Simulation summary

crystal	space group	system	theory	result
Heusler ScPd₂Al	-	-	r²SCAN	ρ_calc 7.41 g/cm³; energy relative to competing phases -34 meV atom⁻¹; cohesive energy Ec 4.92 eV per atom; density of states at the Fermi level 0.46 per eV per atom
BaFeCoAs₂	I-4m2	-	r²SCAN	ρ_calc 6.43 g/cm³; energy relative to competing phases 48 meV atom⁻¹; cohesive energy Ec 4.08 eV per atom; density of states at the Fermi level 0.39 per eV per atom
ZnHf₂O₅	Pnma	-	r²SCAN	ρ_calc 8.29 g/cm³; energy relative to competing phases 90 meV atom⁻¹; cohesive energy Ec 6.72 eV per atom
Pt₂SeO₅	P-1	-	r²SCAN+rVV10	ρ_calc 8.35 g/cm³; energy relative to competing phases 122 meV atom⁻¹; cohesive energy Ec 4.22 eV per atom
Co₆InN₃	Cmcm	-	r²SCAN	ρ_calc 5.29 g/cm³; energy relative to competing phases 106 meV atom⁻¹; cohesive energy Ec 4.43 eV per atom; density of states at the Fermi level 0.46 per eV per atom
NiAuSn₂Bi₄	P3m1	without spin polarization	r²SCAN+rVV10	ρ_calc 10.07 g/cm³; cohesive energy Ec 3.30 eV per atom; density of states at the Fermi level 0.34 per eV per atom
CaCu4O3	Pmma	-	r²SCAN	ρ_calc 6.06 g/cm³; energy relative to competing phases 91 meV atom⁻¹; cohesive energy Ec 4.39 eV per atom; density of states at the Fermi level 0.17 per eV per atom
Li₂LaCu₃Ru₂O₁₂	Pn-3	-	r²SCAN+U	ρ_calc 6.00 g/cm³; energy relative to competing phases 16 meV atom⁻¹; density of states at the Fermi level 0.14 per eV per atom
Ti₅Co₈Ir₂In₅	I4/m	-	r²SCAN	ρ_calc 9.59 g/cm³; energy relative to competing phases 11 meV atom⁻¹; cohesive energy Ec 4.73 eV per atom; density of states at the Fermi level 0.32 per eV per atom
InAlO	P3	-	r²SCAN	ρ_calc 5.41 g/cm³; energy relative to competing phases 91 meV atom⁻¹; cohesive energy Ec 4.69 eV per atom; density of states at the Fermi level 0.20 per eV per atom
MnCo2As2	P21/m	-	r²SCAN+rVV10	ρ_calc 7.86 g/cm³; cohesive energy Ec 4.07 eV per atom; density of states at the Fermi level 0.427 per eV per atom
MgCoTe3	P-3	-	r²SCAN+rVV10	ρ_calc 5.73 g/cm³; energy relative to competing phases 84 meV atom⁻¹; cohesive energy Ec 3.31 eV per atom; density of states at the Fermi level 0.36 per eV per atom
Ga₃VO₆	R3	-	r²SCAN+U	ρ_calc 6.03 g/cm³; energy relative to competing phases 35 meV atom⁻¹
NiIr2O5	Cm	-	r²SCAN+U	ρ_calc 10.30 g/cm³; energy relative to competing phases 111 meV atom⁻¹; density of states at the Fermi level 0.37 per eV per atom
Ga₄AlAs₅	R3m	-	r²SCAN	ρ_calc 4.96 g/cm³; energy relative to competing phases 1 meV atom⁻¹; cohesive energy Ec 3.42 eV per atom
ZnTi₂GeS₆	P-1	-	r²SCAN+rVV10	ρ_calc 3.61 g/cm³; energy relative to competing phases 102 meV atom⁻¹; cohesive energy Ec 4.47 eV per atom; density of states at the Fermi level 0.03 per eV per atom
FrK₂As	P6₃cm	-	r²SCAN	ρ_calc 3.68 g/cm³; energy relative to competing phases 25 meV atom⁻¹
TiTa₂Nb₂S₈	P-6m2	-	r²SCAN	ρ_calc 5.96 g/cm³; energy relative to competing phases 1 meV atom⁻¹; cohesive energy Ec 5.79 eV per atom; density of states at the Fermi level 0.25 per eV per atom
BaLa₅Ga₃	Amm2	-	r²SCAN	ρ_calc 5.98 g/cm³; energy relative to competing phases 46 meV atom⁻¹; cohesive energy Ec 3.81 eV per atom; density of states at the Fermi level 0.48 per eV per atom
CaBi(PO₄)Cl₂	P2₁	-	r²SCAN+rVV10	ρ_calc 4.36 g/cm³; cohesive energy Ec 4.83 eV per atom
GaV₃Mo₁₆S₃₂	P-43m	-	r²SCAN	ρ_calc 4.90 g/cm³; energy relative to competing phases 56 meV atom⁻¹; cohesive energy Ec 4.80 eV per atom
ZrNbAl	Pmmm	without spin polarization	r²SCAN	ρ_calc 6.23 g/cm³; cohesive energy Ec 5.61 eV per atom; density of states at the Fermi level 0.629 per eV per atom
V₄(BO₄)(PO₄)	F-43m	-	r²SCAN+U	ρ_calc 4.78 g/cm³; energy relative to competing phases 141 meV atom⁻¹
Mg₅Si	P4/nmm	-	r²SCAN	ρ_calc 1.88 g/cm³; energy relative to competing phases 19 meV atom⁻¹; cohesive energy Ec 2.29 eV per atom; density of states at the Fermi level 0.24 per eV per atom
Ta₅C₃	R-3m	-	r²SCAN	ρ_calc 14.86 g/cm³; energy relative to competing phases 2 meV atom⁻¹; cohesive energy Ec 8.53 eV per atom; density of states at the Fermi level 0.25 per eV per atom
Al₂Sn₃N₄	P-3m1	-	r²SCAN+rVV10	ρ_calc 5.91 g/cm³; energy relative to competing phases 130 meV atom⁻¹; cohesive energy Ec 4.74 eV per atom; density of states at the Fermi level 0.28 per eV per atom
Ga₇Te₁₀	R32	-	r²SCAN+rVV10	ρ_calc 5.48 g/cm³; energy relative to competing phases -2 meV atom⁻¹; cohesive energy Ec 3.11 eV per atom
U4Co4GaAl	P4/m	-	GGA-PBEsol	ρ_calc 13.07 g/cm³; energy relative to competing phases 110 meV atom⁻¹; density of states at the Fermi level 1.22 per eV per atom
Cu₃HfO₅	P2₁	-	r²SCAN	ρ_calc 7.68 g/cm³; energy relative to competing phases 40 meV atom⁻¹; cohesive energy Ec 5.32 eV per atom
LaCCl	C2/m	-	r²SCAN+rVV10	ρ_calc 4.46 g/cm³; density of states at the Fermi level 0.341 per eV per atom
ZnBe2Se3	Cc	-	r²SCAN+rVV10	ρ_calc 4.74 g/cm³; energy relative to competing phases 12 meV atom⁻¹; cohesive energy Ec 3.82 eV per atom
SnGe₃O₈	Immm	-	r²SCAN	ρ_calc 6.42 g/cm³; energy relative to competing phases 42 meV atom⁻¹; cohesive energy Ec 4.92 eV per atom